crystal, symmetry, case, observed, method, result
tetravanadium heptoxide, P-1, -, band gap 0.15 eV, DFT-HSE06, calculated energy band gap 0.90 eV
LiAgO, I4/mmm, -, -, TASK, calculated difference between the minimum direct gap and the fundamental gap with the TASK functional 0.54 eV
PdPtB, Fdd2, -, -, DFT-r2SCAN, V/N 12.7 Å3/atom
VTe2, P-6m2, -, -, "Meep, on r2SCAN+rVV10", WGP extinction ratio at 365 nm 37.4 dB; wire-grid polarizer transmittance at 365 nm 64 %
Li3ZnAl2, I41/amd, (116) surface, -, DFT-r2SCAN, E_surf 0.98 J/m^2
ZnAlPS, R3m, (01-18) surface, -, DFT-r2SCAN, E_surf 0.82 J/m^2
Au2Cd3, P-3m1, -, -, DFT-r2SCAN, mass density 11.45 g/cm3; energy above the convex hull of competing phases -8 meV atom⁻¹; energy of cohesion 2.22 eV atom⁻¹; Fermi-level density of states 0.33 per eV per atom
Sc2GeAs, Cmcm, -, -, DFT-r2SCAN, formation enthalpy -1.23 eV atom⁻¹